Simulation summary

Li3FeO4(O2) (space group No. 116) by DFT-PBE => theoretical density 2.31 g/cm3, E_hull (compound itself excluded from the hull) 107 meV/atom, cohesion energy 4.12 eV per atom
HfOsGe (space group No. 189) by DFT (r2SCAN) => theoretical density 15.00 g/cm3, E_hull (compound itself excluded from the hull) 26 meV/atom, cohesion energy 6.76 eV per atom, total DOS at the Fermi energy 0.39 per eV per atom
LuHf2TaO8 (space group P2) by DFT (r2SCAN) => theoretical density 9.44 g/cm3, E_hull (compound itself excluded from the hull) 27 meV/atom, cohesion energy 7.61 eV per atom
LaFe3Ge (space group P4/nmm) by DFT (r2SCAN) => theoretical density 7.12 g/cm3, E_hull (compound itself excluded from the hull) 130 meV/atom, cohesion energy 4.61 eV per atom, total DOS at the Fermi energy 0.89 per eV per atom
KPbO(BO3) (space group No. 62) by DFT (r2SCAN) => theoretical density 5.38 g/cm3, E_hull (compound itself excluded from the hull) 20 meV/atom, cohesion energy 4.84 eV per atom
KBF4 (space group R3m) by DFT (r2SCAN) => theoretical density 2.49 g/cm3, E_hull (compound itself excluded from the hull) 31 meV/atom, cohesion energy 4.98 eV per atom [measured: KBF4 (Pnma): density = 2.559 g/cm³ (293 K)]
ScZrRu2Ge2 (space group P-62m) by DFT-PBE => theoretical density 8.07 g/cm3, cohesion energy 6.00 eV per atom, total DOS at the Fermi energy 0.44 per eV per atom
Y2WO6 (space group P-421m) by DFT-PBE => theoretical density 6.24 g/cm3, E_hull (compound itself excluded from the hull) 30 meV/atom, cohesion energy 6.97 eV per atom [measured: Y2WO6 (P21/m): density = 6630 kg/m³]
TmMg8 (space group No. 12) by DFT (r2SCAN) => theoretical density 2.85 g/cm3, total DOS at the Fermi energy 0.47 per eV per atom
PuZrN2 (space group No. 141) by DFT (r2SCAN) => theoretical density 11.19 g/cm3, E_hull (compound itself excluded from the hull) 85 meV/atom, cohesion energy 6.39 eV per atom, total DOS at the Fermi energy 0.11 per eV per atom
Hf2PTe2 (space group No. 164) by r2SCAN+rVV10 => theoretical density 8.55 g/cm3, E_hull (compound itself excluded from the hull) -3 meV/atom, cohesion energy 5.56 eV per atom, total DOS at the Fermi energy 0.28 per eV per atom
FeF4 (space group No. 136) by r2SCAN+U+rVV10 => theoretical density 3.67 g/cm3, E_hull (compound itself excluded from the hull) 68 meV/atom
SmMnCoSi2 (space group I-4m2) by DFT (r2SCAN) => theoretical density 6.65 g/cm3, E_hull (compound itself excluded from the hull) 20 meV/atom, total DOS at the Fermi energy 0.17 per eV per atom
FePS (space group No. 14) by r2SCAN+rVV10 => theoretical density 5.10 g/cm3, E_hull (compound itself excluded from the hull) 14 meV/atom, cohesion energy 4.35 eV per atom [measured: density = 4.84 g/cm³ (arsenopyrite type, 298 K, X-ray density)]
InTaF6 (space group No. 225) by DFT (r2SCAN) => theoretical density 3.31 g/cm3, cohesion energy 5.06 eV per atom
Co3Ni7Si2 (space group No. 164) by DFT (r2SCAN) => theoretical density 8.47 g/cm3, E_hull (compound itself excluded from the hull) 87 meV/atom, cohesion energy 4.89 eV per atom, total DOS at the Fermi energy 0.73 per eV per atom